DFT results

Formula  Symmetry  System  Method  Remark  Result
Hf₃Si₂  No. 127  biaxial ε∥ = +1%, (001) plane  LDA  -  DOS near EF (about ±0.2 eV) 0.731 states/eV per atom
MoCo₃Si₄  No. 146  -  HSE06  -  mean atomic volume 11.7 Å³ per atom
NaCu3O2  P-3m1  -  PBEsol  without LO-TO splitting  top zone-centre optical mode 625 cm-1
MoVN₂  No. 174  -  PBEsol  -  mean atomic volume 9.1 Å³ per atom